First-principles data

tetragonal HfNbCu [P4/nmm, tetragonal] by HSE -> lowest optical phonon at the zone centre (negative if imaginary) 59.08 cm⁻¹
CuIn5S4Se4 [P-42m] by PET-OMat-S (machine-learned potential) -> lowest optical phonon at the zone centre (negative if imaginary) 42.67 cm⁻¹, mean lattice thermal conductivity at 300 K 3.098 W/(m K), lattice thermal conductivity across the c axis at 300 K 3.266 W/(m K), lattice thermal conductivity along the c axis at 300 K 2.762 W/(m K), mean lattice thermal conductivity at 300 K with a single isotope of each element 3.117 W/(m K)
trigonal In$_2$ZrF$_6$ [P$\bar{3}$m1, trigonal], under biaxial strain of -1.2% in the (0001) plane by optB88-vdW -> lowest optical phonon at the zone centre (negative if imaginary) -38.36 cm⁻¹
CsCl-type PdAl, +1.12% shear, axes [110] and [001] by MACE-MPA-0 (machine-learned potential) -> lowest optical phonon at the zone centre (negative if imaginary) 202.9 cm⁻¹
tetragonal TiIrRhIn [I$\bar{4}$m2, tetragonal], under biaxial strain of -0.5% in the (001) plane by GGA-PBEsol -> lowest optical phonon at the zone centre (negative if imaginary) 139.2 cm⁻¹
rhombohedral SrZnC$_2$O$_6$ [R$\bar{3}$, rhombohedral], under biaxial strain of +1.5% in the (10$\bar{1}$0) plane by r²SCAN -> lowest optical phonon at the zone centre (negative if imaginary) 85.43 cm⁻¹, mean electronic relative permittivity 2.828, long-wavelength refractive index (mean over directions) 1.681
orthorhombic B$_2$Se$_3$ [Cmc2$_1$, orthorhombic] by GGA-PBEsol -> lowest optical phonon at the zone centre (negative if imaginary) 92.25 cm⁻¹, mean electronic relative permittivity 8.902, long-wavelength refractive index (mean over directions) 2.984
Cd2Be2S3Se [Pmm2] by r²SCAN -> lowest optical phonon at the zone centre (negative if imaginary) 48.26 cm⁻¹, mean electronic relative permittivity 5.548, long-wavelength refractive index (mean over directions) 2.355